Calculated properties

CsCu₂I₃ [Cmcm] / r2SCAN, of the electrons alone, at long wavelengths / refractive index: 1.998 / birefringence: 0.111
Cs₃F₈Nb [I4̄2m] / r2SCAN, of the electrons alone, at long wavelengths / refractive index: 1.543 / birefringence: 0.008
LiAlO2 [I41/amd] / r2SCAN, of the electrons alone, at long wavelengths / refractive index: 1.732 / birefringence: 0.010 [measured: LiAlO2 (phase not stated): refractive index 1.624 (at 589 nm, in the basal plane)]
Ba2LaAsO6 [Fm-3m] / r2SCAN, of the electrons alone, at long wavelengths / refractive index: 2.048 / birefringence: 0.000
CuLaSeTe [P2₁/m] / r2SCAN, of the electrons alone / refractive index: 3.173 / birefringence: 0.289
AgBiP₂S₆ [P2₁] / r2SCAN, of the electrons alone, at long wavelengths / refractive index: 2.729 / birefringence: 0.177
NaLi2GaF6 [R3] / r2SCAN, of the electrons alone, at long wavelengths / refractive index: 1.419 / birefringence: 0.004
As₂Ga₅PS₃ [Pmm2] / r2SCAN, of the electrons alone, at long wavelengths / refractive index: 2.761 / birefringence: 0.077
KHCO2 [Cmcm] / r2SCAN, of the electrons alone, at long wavelengths / refractive index: 1.478 / birefringence: 0.171
CdZr(BO3)2 [R-3] / r2SCAN, of the electrons alone, at long wavelengths / refractive index: 1.906 / birefringence: 0.122
Mg3ZnO4 [Pm-3m] / r2SCAN, of the electrons alone / refractive index: 1.853 / birefringence: 0.000
CrO3 [Ama2] / r2SCAN, of the electrons alone, at long wavelengths / refractive index: 1.934 / birefringence: 0.471 [measured: CrO3 (Ama2): refractive index 1.634 (film, at 193 nm)]
Ra3Ga3NbSi2O14 [P1] / r2SCAN, of the electrons alone, at long wavelengths / refractive index: 1.848 / birefringence: 0.052
F₆GaK₂Li [Fm3̄m] / r2SCAN, of the electrons alone, at long wavelengths / refractive index: 1.450 / birefringence: 0.000
F₆HfRb₂ [P3̄m1] / HSE06, of the electrons alone, at long wavelengths / refractive index: 1.422 / birefringence: 0.014
sulvanite Cu₃NbSe₄ [P4̄3m] / HSE06, of the electrons alone, at long wavelengths / refractive index: 2.430 / birefringence: 0.000
Sm3TaO7 [Ama2] / r2SCAN, of the electrons alone, at long wavelengths / refractive index: 2.083 / birefringence: 0.034
O₃W [Cc] / r2SCAN, of the electrons alone, at long wavelengths / refractive index: 2.096 / birefringence: 0.008 [measured: O3W (P21/c): refractive index 2.3, size of the birefringence 0.42 (single crystal, 298 K, maximum birefringence, modified Chaulnes method)]
KLiCa2(PO4)2 [P-3] / r2SCAN, of the electrons alone, at long wavelengths / refractive index: 1.653 / birefringence: 0.049
BF₄Rb [R3m] / r2SCAN, of the electrons alone, at long wavelengths / refractive index: 1.343 / birefringence: 0.001 [measured: BF4Rb (Pnma): refractive index 1.333 (at 589 nm)]
GaGeSiAs [R3m] / r2SCAN, of the electrons alone / refractive index: 3.542 / birefringence: 0.096
ordered ZnTe₀.₂₅S₀.₇₅ [I4̄2m] / r2SCAN, of the electrons alone / refractive index: 2.470 / birefringence: 0.011
C₂CdN₂Se₂ [P2₁/c] / r2SCAN, of the electrons alone, at long wavelengths / refractive index: 1.939 / birefringence: 0.289
TaO(PO4) [Imm2] / r2SCAN, of the electrons alone, at long wavelengths / refractive index: 1.975 / birefringence: 0.136
O₅SbV [Cmcm] / r2SCAN, of the electrons alone, at long wavelengths / refractive index: 1.882 / birefringence: 0.111
Ca₃O₁₂Si₃Tb₂ [Ia3̄d] / r2SCAN, of the electrons alone, at long wavelengths / refractive index: 1.793 / birefringence: 0.000
brannerite-type O₆V₂Zn [C2/m] / PBEsol, of the electrons alone / refractive index: 2.456 / birefringence: 0.307
KSb2(PO4)(SO4)2 [P-1] / r2SCAN, of the electrons alone, at long wavelengths / refractive index: 1.737 / birefringence: 0.128
Li2SiF6 [P-31m] / r2SCAN, of the electrons alone, at long wavelengths / refractive index: 1.414 / birefringence: 0.001
CaAl2C2 [P-3m1] / PBEsol, of the electrons alone, at long wavelengths / refractive index: 3.014 / birefringence: 0.165
RbReO4 [I41/a] / r2SCAN, of the electrons alone, at long wavelengths / refractive index: 1.602 / birefringence: 0.025
Na2Ni3S4 [R-3m] / r2SCAN, of the electrons alone, at long wavelengths / refractive index: 2.668 / birefringence: 0.469